First-principles data

(-111) surface of monoclinic HfO2, originally clean, then Cl-substituted (O replaced by 2 Cl, 0.8 per nm²), recoil ejection of HfCl from the surface, E_kick = 19.6 eV away from the surface along its normal, on HfCl as a whole incl. bridging ligands, single run, 5 Hf-O, 1 Hf-Cl and 1 Cl-Hf anchoring bonds, Hf 1.77 Å below the topmost atom, 1.31 nm² cell, 0 K, fragment tracked as kicked atoms with attached ligands, dissociated ones removed by r2SCAN molecular dynamics (remark: may be off, as the trajectory didn't conserve energy well) → height gained by the departing fragment at t = 150.36 fs 3.51 Å, height gained by the departing fragment at t = 199.95 fs 4.02 Å, height gained by the departing fragment at t = 243.04 fs 4.51 Å, height gained by the departing fragment at t = 290.26 fs 5.00 Å, height gained by the departing fragment at t = 348.41 fs 5.51 Å